Simulation summary

## an O vacancy with added N near the interface of amorphous SiO2 on amorphous InGaZnO4, 1.2 Å into the amorphous InGaZnO4 from interface 2
HSE results
remark: one site in one model; includes a wider rearrangement of the stack; a lower structure may be missing; an unsure charge correction; not checked against measurements
ΔE_pass relative to N2 molecules, E_F at mid-gap of a-InGaZnO4 (negative = exothermic): 0.55 eV
reaction energy of passivation by NH3 with release of 3/2 H2, Fermi level at midgap of amorphous InGaZnO4 (negative = exothermic): 1.66 eV